the Pt/o-HfO2/Pt stack in short circuit ((001)-oriented Pca2_1 film, (111)-oriented metal) (8 cation layers thick, fcc Pt strained to match the film, abrupt interfaces, single domain, polarization referenced to cubic fluorite) was studied in RPBE on r2SCAN+rVV10 geometries (remark: the same calculation in HSE06 missed its lab check; the electrode is strained by up to 6.2%; an electrode reconstructed), where its hole Schottky barrier height with polarization pointing toward the interface equals 1.29 eV.